First-principles data

formula	symmetry	case	theory	remark	result
BaAl2Te4	P4/nbm	hole carriers	HSE06+SOC	-	thermopower at 600 K for a doping level of 1e+18 cm⁻³ 607 μV K⁻¹; thermopower at 600 K for a doping level of 1e+19 cm⁻³ 411 μV K⁻¹; thermopower at 600 K for a doping level of 1e+20 cm⁻³ 227 μV K⁻¹; thermopower at 600 K for a doping level of 1e+21 cm⁻³ 72 μV K⁻¹
Ag2GeO3	Cmc21	negative charge carriers (e⁻)	r2SCAN+SOC	The undoped crystal's own electrons and holes change the coefficient by 10 μV/K or more up to 10¹⁸ per cm³ at 300 K, up to 10¹⁹ at 600 K and up to 10¹⁹ at 900 K, and the second set's often at heavier doping and lower temperature too. Those values hang on the gap, and on giving electrons and holes the same relaxation time. r2SCAN usually makes a gap too narrow. HSE06 gives these bands a gap of 1.18 eV	thermopower at 900 K for a doping level of 1e+18 cm⁻³ -149 μV K⁻¹; thermopower at 900 K for a doping level of 1e+19 cm⁻³ -155 μV K⁻¹; thermopower at 900 K for a doping level of 1e+20 cm⁻³ -131 μV K⁻¹
MnPd3O8	R-3m	-	r2SCAN and HSE06	-	highest LO frequency of the IR-active modes 662 cm^-1
MgNiO2	I41/amd	-	r2SCAN+U and HSE06	-	static dielectric constant κ 10.3
cubic double perovskite Sr2ZnMoO6	-	-	r²SCAN	-	hull distance 13 meV per atom; cohesive energy 5.36 eV atom⁻¹; theoretical density 5.77 g/cc
GaSCl	Pmn21	at 300 K	r2SCAN+rVV10	-	cubic anharmonic force as a percentage of the harmonic force at classical thermal displacements 18; percentage contribution of four-phonon processes to the scattering of heat-carrying phonons 24; percentage contribution of tunneling to thermal conductivity 2
Ag2Sc2ZrS6	P-31m	-	HSE06+SOC	-	intrinsic carrier conc. (T = 900 K) 5.6e+15 cm^-3
Ba3Ge6O9N4	P3	-	HSE06	-	high-frequency relative permittivity 3.32; optical index n 1.82; birefringence 0.031; electronic zero-frequency reflectivity R(0) 0.085; αe 35.7 Å³ per formula unit